Calculated properties

Within r2SCAN+rVV10, Bi11Te10Se4Cl6 [R-3m, no. 166] is found to have a density of 6.75 g/cm³, an energy above competing phases of 32 meV/atom, a cohesive energy of 2.85 eV/atom and a states at Fermi level of 0.18 per eV per atom.